Calculated properties

PBE0-D3(BJ)//ωB97X-D3(BJ) gives the gas-phase dissociative ionization e⁻ + C5Me5H → C10H15 (SMILES [CH2]C1=C(C)C(C)C(C)=C1C) + H⁺ + 2 e⁻ (parent molecule: pentamethylcyclopentadiene) a 0 K thermochemical threshold energy of 17.09 eV.